Compound & Space group & Case & Method & Remark & Result \\
\hline
ordered CaS0.5Se0.5 & R-3m & biaxially strained by +0.75% in the (0001) plane & HSE06 hybrid DFT & - & calculated band-gap energy 3.17 eV \\
BaCdSnO4 (barium cadmium tin oxide) & Pmc2_1 & - & GGA-PBEsol & - & compression modulus 82 GPa \\
SnCu & Cmcm & - & vdW-DF-cx & - & density of states N(E) averaged over approximately EF ± 0.2 eV 0.370 states/eV per atom; average electron speed at the Fermi level 10.12 10⁵ m/s; energy relative to the P63/mmc phase 45.72 meV/atom \\
BaSnF6 & Fm-3m & -0.8% biaxial strain in the (001) plane & GGA-PBEsol & without LO-TO splitting & highest Γ-point phonon frequency 592 cm^-1 \\
Cd3BeS2Te2 & R3m & - & PET-OMat-S (machine-learned potential) & - & VRH shear modulus G 17.67 GPa; Young's modulus E in the Hill approximation 47.00 GPa; C11 70.44 GPa; C12 30.79 GPa; C13 30.59 GPa; C33 92.57 GPa \\
GaMg2PN4 & Pmn2_1 & biaxially strained by -1.6% in the (001) plane & r2SCAN meta-GGA & - & static εr 8.3 \\
CrB-type YSi & - & - & DFT-LDA & without LO-TO splitting & highest Γ-point phonon frequency 351 cm^-1 \\
Ga4AlSbAs4 & R3m & - & r2SCAN meta-GGA & - & cell volume per atom 24.0 A^3/atom \\
Te3SeO8 & Ama2 & - & r2SCAN+D3(BJ) & - & average bond length from Te to its 3 closest atoms 1.911 Å \\
ordered CdS0.6Te0.4 & Imm2 & - & Stillinger-Weber (force field) & without LO-TO splitting & highest Γ-point phonon frequency 365 cm^-1 \\
Mg3Sb2O8 & R-3m & - & GGA-PBEsol & - & conduction-band effective mass 0.28 m₀ \\
Pd2AgZn intermetallic & P4/mmm & - & rMS-RPBEl & - & E_f -0.35 eV/atom \\